With r2SCAN, we obtain for LuRhF6 [Fm-3m] a splitting of the top two valence bands of 0.00 eV.
With r2SCAN+rVV10, we obtain for C30H30CoF6N6O2 [P-1] a main component Vzz of the EFG tensor at Co of 11.9 ×10²¹ V/m², a Co-site field-gradient asymmetry parameter of 0.70, a Co quadrupolar coupling magnitude of 121 MHz, a highest-frequency Co NQR line of 24.6 MHz, a main component Vzz of the EFG tensor at O of 12.1 ×10²¹ V/m² and an O-site field-gradient asymmetry parameter of 0.83.
Calculations on MgRh2IrB [P4/mmm] with r2SCAN yield a calculated bandgap of 0.00 eV.
With r2SCAN+rVV10, we obtain for C14H12N2O3 [Cc] a formation energy per atom of -0.12 eV atom⁻¹.
Calculations on CsSrYCl6 [P312] with r2SCAN+rVV10 yield a me* (∥ ab) of 4.6 m0 and an effective mass of electrons along the crystallographic c axis of 7.8 m0.
With r2SCAN, we obtain for Sr3Rh2Ga9 [Immm] an absorption cross section per unit volume of a small sphere in water from 400 to 700 nm of 17 μm²/μm³ and an absorption cross section per unit volume of a small sphere in water from 700 to 1350 nm of 5.2 μm²/μm³.
With r2SCAN+rVV10, we obtain for Ba6Zn6ZrS14 [I4/mcm] a conduction-band density-of-states effective mass of 3.9 m0, a Nc at 300 K of 1.9e+20 cm^-3, a ΔE to next CB of 0.00 eV, a mh of 1.9 m0, a valence band DOS mass of 2.9 m0 and an effective density of states in the valence band at 300 K of 1.2e+20 cm^-3.
Calculations on LaRhIn [P21/m] with r2SCAN yield a formation energy per atom of -0.81 eV atom⁻¹.
With r2SCAN+U+rVV10, we obtain for Rb2FeI4 [P21] an E(VB) − E(VB−1) in the spin channel of the valence-band maximum of 0.03 eV.
With r2SCAN, we obtain for Y2Au3GaAl4 [P-4m2] (remark: metallic, and in good metals electrons carry most of the heat) an electronic thermal conductivity from the Wiedemann–Franz law at 300 K of 41 W/mK, a K/G of 2.76, a speed of sound (longitudinal) of 4.41 km/s, a speed of sound (transverse waves) of 2.18 km/s, a Debye sound velocity vD of 2.45 km/s, a characteristic Debye temperature Θ of 272 K and a lower limit of lattice thermal conductivity of 0.68 W/mK.
Calculations on the 119Sn Mössbauer spectrum of Bi2SnO5 [Pnma] with r2SCAN yield an isomeric shift of Sn referred to CaSnO3 or SnO2 of 0.13 mm/s, a quadrupole splitting (QS) at the Sn site of -0.58 mm/s, a main component Vzz of the EFG tensor at Sn of 6.82 ×10²¹ V/m² and a Sn-site field-gradient asymmetry parameter of 0.42.
With r2SCAN+U, we obtain for alpha-CoV2O6 [C2/m] an electron effective mass along [010] of 2.4 m0, an electron mass 4° off the a-axis of 11 m0 and a me* at 4° from the ab-plane normal of 35 m0.
Calculations on HfCuSi [Pnma] with r2SCAN yield a shear modulus μ of 94.5 GPa, an elastic modulus of 238 GPa, a Poisson's coefficient ν of 0.26, a calculated density of 9.98 g cm⁻³, an inverse volume compressibility of 165 GPa and an A^U of 0.20.
With r2SCAN, we obtain for Ca12Rh5 [I4/m] an average QTAIM charge of Ca of 1.17 e and an average QTAIM charge of Rh of -2.81 e.
Calculations on ZrVMn [Amm2] with r2SCAN yield a formation energy per atom of -0.10 eV atom⁻¹.
Calculations on K2NaUSe4 [P2/m] with r2SCAN+rVV10 yield a volume of 29.0 Å^3/atom.